First-principles data

1. Cr4FeIr4 (Imm2): DFT-r2SCAN (remark: doubtful: the cell and its end members may not have kept one structure) mixing enthalpy with respect to I4/mmm Fe5Ir4 and I4/mmm Cr5Ir4 65.13 meV atom⁻¹
2. Cr3Fe2Ir4 (Immm): DFT-PBEsol (remark: not the ground state; doubtful: the cell and its end members may not have kept one structure) mixing enthalpy with respect to I4/mmm Fe5Ir4 and I4/mmm Cr5Ir4 -39.17 meV atom⁻¹